Calculated properties

compound	case	theory	d<sub>min</sub>(O-Mo) [Å]	O solute Bader net charge [e]	Voronoi polyhedron volume of the O impurity [Å3]
interstitial-O-containing asymmetric Σ27 GB in bcc Mo, planes (1 -4 1)/(-11 -4 5), misorientation angle 35.4°	site 36 of 87, sorted from most to least stable with an ML potential, 0.79 solute atoms nm⁻²	r2SCAN	1.92	-1.21	13.0